Within PBEsol, the band of the rock of CH3 bonded to Si (mixed with the antisymmetric Si-C stretch of CH3 bonded to Si; the lower in wavenumber of 2 such; 2 modes per cell) at the reacting site after the step O-H* + SiMe3(NMe2) → O-SiMe3* + HNMe2 on AlN(10-10) with 1 ML OH atop surface Al and 1 ML H atop surface N (one per site) (simulation cell of 0.9 nm²) (remark: the product may have lower forms) is found to have a harmonic wavenumber (intensity-weighted mean) of 727 cm-1.